Calculated properties

* amorphous In-Ga-Zn-O (In:Ga:Zn = 2:1:1), Ga atom (neighbours O at 1.86, 1.87, 1.95, 1.95 and 1.97 Å; nearest metal In at 2.95 Å; 5.31 Å from the defect) at an O vacancy with one H 2.4 Å away (charge 0; as H on metal; the missing O was bonded to 1 In and 2 Ga; the metals nearest to the vacant site are In at 1.8 Å, In at 2.4 Å, Ga at 2.6 Å, Zn at 3.0 Å and Ga at 3.5 Å): LAK on r2SCAN geometries (remark: a learned potential made the glass; this form is never the stable one in HSE06) l = 0 component of the spin population in the atom's PAW augmentation sphere 0.001 electrons, atomic p spin population (PAW sphere) 0.001 electrons, d component of the site-projected spin magnetisation (PAW sphere) 0.001 electrons
* amorphous In-Ga-Zn-O (In:Ga:Zn = 2:3:1), O atom (neighbours Ga at 1.81 Å (which has 3 O), Ga at 1.88 Å (4 O), Ga at 2.07 Å (4 O); 1.85 Å from the defect) at an O vacancy holding one H (charge 0; as H on metal; the missing O was bonded to 1 In and 2 Ga; nearest metals Ga at 1.7 Å, In at 2.2 Å, Ga at 2.4 Å, Ga at 3.4 Å and Ga at 3.8 Å): HSE06 on r2SCAN geometries (remark: a learned potential made the glass; this form is never the stable one in HSE06) l = 0 component of the spin population in the atom's PAW augmentation sphere 0.006 electrons, atomic p spin population (PAW sphere) 0.059 electrons
* amorphous indium zinc oxide with an atomic In:Zn ratio of 5:1, O atom (neighbours Zn at 1.92 Å (which has 4 O), In at 2.08 Å (5 O), In at 2.26 Å (6 O); 2.75 Å from the defect) at an O vacancy with one H 2.6 Å away (charge 0; as H on metal; the missing O was bonded to 3 In; the metals nearest to the vacant site are In at 2.0 Å, In at 2.1 Å, In at 2.3 Å, Zn at 3.3 Å and Zn at 3.3 Å): HSE06 on r2SCAN geometries (remark: a learned potential made the glass; it may ionize in a larger cell; this form is never the stable one in HSE06) l = 0 component of the spin population in the atom's PAW augmentation sphere 0.006 electrons, atomic p spin population (PAW sphere) 0.050 electrons
* low-density amorphous InGaZnO4 (5.24 g/cm³), O atom (neighbours Ga at 1.96 Å (which has 5 O), In at 2.08 Å (5 O), In at 2.14 Å (4 O); 3.33 Å from the defect) at an O vacancy holding one H (charge 0; as H on metal; the missing O was bonded to 2 In and 1 Ga; nearest metals Ga at 2.0 Å, In at 2.3 Å, In at 2.9 Å, Ga at 3.0 Å and In at 3.5 Å): HSE06 on r2SCAN geometries (remark: a learned potential made the glass; it may ionize in a larger cell; this form is never the stable one in HSE06) l = 0 component of the spin population in the atom's PAW augmentation sphere 0.006 electrons, atomic p spin population (PAW sphere) 0.060 electrons